scalar-relativistic Hartree-Fock run on single gas-phase pair of neutral Ca and Bi atoms, most stable electronic state found, E = 0 for the dissociated atoms (remark: not checked against measurements; lacks spin-orbit coupling, which matters here) finished: interaction energy ΔE_int at 1.1 Å = 144.4 eV, interaction energy ΔE_int at 1.2 Å = 101.2 eV, interaction energy ΔE_int at 1.3 Å = 71.55 eV, interaction energy ΔE_int at 1.4 Å = 50.37 eV, interaction energy ΔE_int at 1.5 Å = 35.70 eV, interaction energy ΔE_int at 1.6 Å = 25.54 eV
HSE06 run on GaN, V_Ga–B_Ga pair, net magnetization 2 μB (q = +1), 3 μB (q = 0) (remark: the same atoms are lower as another defect; may be a broken-symmetry spin state; the spin is unsure; such energies were too low in their lab check) finished: vertical PL energy, conduction band electron captured by the defect at q = +1 = 2.06 eV, vertical photoionisation energy for electron release from charge state 0 = 2.98 eV, vertical emission energy for recombination of a valence band hole with the defect in charge state 0 = 0.24 eV, vertical valence-band-to-defect transition energy, initial charge +1 = 1.15 eV